Within HSE06, SnAu4GeSb2 [No. 74] is found to have a formation energy of 0.06 eV/atom.

Rh2Cr [No. 189] was studied in PBEsol, where its formation energy equals -0.09 eV/atom.

In experiments on As2S3 (orpiment, P21/c), the formation enthalpy is -96.2 kJ/mol (298.15 K). Within PET-OMat-S+D3(BJ) (machine-learned potential), As2S3 [C2/m] is found to have a formation energy of -0.20 eV/atom.

Rb2LiLuCl6 [Fm-3m] was studied in MACE-MPA-0 (machine-learned potential), where its formation energy equals -2.22 eV/atom.

Ta3Mo2Fe [P4/mmm] was studied in PET-OMat-S (machine-learned potential), where its formation energy equals -0.16 eV/atom.

Within BEEF-vdW, HfZrCN [P3m1] (remark: doubtful: it includes the strain energy of another functional's geometry) is found to have a formation energy of -1.21 eV/atom.

Within vdW-DF2, YLaNa2S4 [No. 10] is found to have a formation energy of -2.12 eV/atom.

Within r2SCAN, Nb2Pd [I4/mcm] is found to have a formation energy of -0.08 eV/atom.

Within optB88-vdW, Mo3Nb2Ta [No. 38] (remark: doubtful: it includes the strain energy of another functional's geometry) is found to have a formation energy of -0.10 eV/atom.

SrSc2S4 [Cmcm] was studied in MACE-MPA-0 (machine-learned potential), where its formation energy equals -1.98 eV/atom.

SnPdS [No. 198] was studied in HSE06, where its formation energy equals -0.57 eV/atom.

AlZn2CaSi [No. 44] was studied in r²SCAN+D3(BJ) (remark: doubtful: it includes the strain energy of another functional's geometry), where its formation energy equals -0.38 eV/atom.

Within rev-vdW-DF2, an isolated sheet of ordered GeS0.5Se0.5 [No. 26] (1-layer slab) is found to have a formation energy of -0.19 eV/atom.

When AlCu2 (γ) is measured, the formation enthalpy is -68.9 kJ/mol. Within LDA, AlCu2 [No. 63] (remark: doubtful: it includes the strain energy of another functional's geometry) is found to have a formation energy of -0.22 eV/atom.

Sn3SiSeO7 [No. 5] was studied in SCAN+rVV10 (remark: doubtful: it includes the strain energy of another functional's geometry), where its formation energy equals -1.60 eV/atom.

Within PET-OMat-S (machine-learned potential), Sn8In4Cu2AuPd [No. 12] is found to have a formation energy of -0.02 eV/atom.